Within r2SCAN+rVV10, the reaction N-Ta(NMe2)4* + NH3 → N-Ta(NH2)(NMe2)3* + HNMe2 (co-reactant's ligand exchange; following N-H* + Ta(NMe2)5 → N-Ta(NMe2)4* + HNMe2; the grafted Ta is bonded to one NH of the surface) on β-Si₃N₄(0001) surface with 6.0 NH₂/nm² and 6.0 NH/nm² (1.50 nm² surface cell) is found to have a formed Ta-N bond length in the final state (FS) of 2.02 Å.